DFT results

In experiments on Al2SiO5 (andalusite, Pnnm) at ambient pressure, the band gap is 9.2 eV (300 K, normal-incidence specular reflectance).
Q: What does DFT (PBEsol) give for Al2SiO5 (Pnnm) (at 16 GPa)?
A: The computed smallest direct gap is 5.264 eV.

Task: estimate the DFT-LDA result for AgH2OCl (Pmma).
Answer: computed smallest direct gap 1.692 eV

Q: What does HSE06 hybrid DFT give for ordered Mg$_2$Si$_{0.5}$Ge$_{0.5}$O$_4$ (F$\bar{4}$3m, #216) (-0.75% biaxial strain in the (001) plane)?
A: The computed smallest direct gap is 6.081 eV, the E(ε) − E(0) is 1.303 meV atom⁻¹ and the average in-plane stress (σ$_{xx}$ + σ$_{yy}$)/2 (tensile > 0) is -2.692 GPa.

Task: estimate the evGW@r2SCAN result for In2Ga3P4As (Cm) (at 2 GPa).
Answer: computed smallest direct gap 2.074 eV

Task: estimate the rev-vdW-DF2 result for C$_2$H$_4$FNS (P$\bar{1}$, #2) (at 1 GPa).
Answer: computed smallest direct gap 2.790 eV

Q: What does TM give for As$_2$STe$_2$ (R$\bar{3}$m, #166)?
A: The computed smallest direct gap is 0.716 eV.

Task: estimate the GW (G₀W₀@r2SCAN) result for TlCu$_2$InCl$_6$ (thallium copper indium chloride) (R$\bar{3}$, #148) (-2.25% uniaxial strain along [11-20]).
Answer: computed smallest direct gap 2.744 eV

Q: What does evGW@r2SCAN give for ordered Mg$_{0.5}$Cd$_{0.25}$Zn$_{0.25}$O (P3m1, #156) (-1.2% biaxial strain in the (0001) plane)?
A: The computed smallest direct gap is 2.888 eV.

Q: What does HSE06 hybrid DFT give for CSe$_2$ (Pbcn, #60)?
A: The computed smallest direct gap is 2.885 eV.

Experiment gives SnTe (NaCl type, Fm-3m) a band gap of 0.18 eV (300 K).
Task: estimate the DFT-LDA result for SnTe (P63/mmc) (started as wurtzite).
Answer: computed smallest direct gap 0.425 eV

Task: estimate the GW (G₀W₀@HSE06) result for HfSeHBr (R3m, #160).
Answer: computed smallest direct gap 3.457 eV

Task: estimate the HSE06+D3(BJ) result for C$_5$H$_3$Cl$_2$HgI$_2$N (C2/c, #15).
Answer: computed smallest direct gap 3.527 eV

Task: estimate the HSE06@PBE result for GaBN$_2$ (R3m, #160).
Answer: computed smallest direct gap 4.803 eV

Q: What does HSE12 give for Bi$_2$Si$_3$O$_9$ (P6$_3$/m, #176)?
A: The computed smallest direct gap is 5.588 eV.

Experiment gives ZnO (P63mc) a band gap of 3.37 eV (300 K).
Task: estimate the r2SCAN meta-GGA result for rocksalt ZnO (Fm$\bar{3}$m, #225).
Answer: computed smallest direct gap 3.005 eV

Task: estimate the GW (G₀W₀@r2SCAN) result for SNF (P$\bar{4}$2$_1$c, #114) (at 2 GPa).
Answer: computed smallest direct gap 6.139 eV and optical transition energy (median) 11.79 eV

Q: What does SCAN0 give for Ag$_3$AuCd$_2$Ge$_2$S$_4$Se$_4$ (C2, #5)?
A: The computed smallest direct gap is 2.282 eV.

Q: What does HSE06+D3 give for C$_5$FeO$_5$ (C2/c, #15) (-2% biaxial strain in the (001) plane)?
A: The computed smallest direct gap is 4.943 eV, the E(ε) − E(0) is 1.176 meV atom⁻¹ and the average in-plane stress (σ$_{xx}$ + σ$_{yy}$)/2 (tensile > 0) is -0.334 GPa.

Task: estimate the DFT-LDA result for SiAs2O7 (P63/m).
Answer: computed smallest direct gap 3.385 eV

Q: What does HSE06 hybrid DFT give for ordered TiFeRhGa$_{0.5}$Al$_{0.5}$ (P$\bar{4}$m2, #115) (+4.5% shear strain between [100] and [001])?
A: The computed smallest direct gap is 0.900 eV, the E(ε) − E(0) is 12.68 meV atom⁻¹ and the shear stress is 7.116 GPa.

Task: estimate the r2SCAN+D3(BJ) result for C$_6$H$_{18}$BGaO (P2$_1$/c, #14) (at 2 GPa).
Answer: computed smallest direct gap 6.302 eV

Task: estimate the HSE06 hybrid DFT result for BaGe$_7$P$_{10}$ (P1, #1).
Answer: computed smallest direct gap 1.582 eV

Q: What does HSE06 hybrid DFT give for SrTaH$_7$ (strontium tantalum hydride) (P2$_1$/m, #11) (at 6 GPa)?
A: The computed smallest direct gap is 2.297 eV.

Task: estimate the rev-vdW-DF2 result for ordered Sn$_{0.25}$Ge$_{0.75}$Se$_{0.5}$Te$_{0.5}$ (Pm, #6) (+6.75% shear strain between [010] and [001]) (remark: doubtful: the gap is so narrow that the bands may be crossed or inverted).
Answer: computed smallest direct gap 0.421 eV